DFT results

compound	space group	system	theory	theoretical direct gap Eg,dir [eV]
Ca1 Si1 Sr1	Pnma, no. 62	(010) surface plane, 7.3 Å thick	PBE	0.234